Simulation summary

trigonal F₆LiOs (space group P312) / GAM / calculated bandgap energy: 1.50 eV
BaCu2Te2 (space group I4/mmm) / PET-OMat-S+D3(BJ) (machine-learned potential) / lowest ω_opt(Γ) (< 0 if imaginary): 19.26 cm⁻¹
monoclinic Cs₂I₄InRb (space group P2/m) / mBEEF / atomic volume: 54.6 Å^3/atom
Ag2HgGeTe4 (space group I-42m) / HSE06 / formation enthalpy: -0.19 eV/atom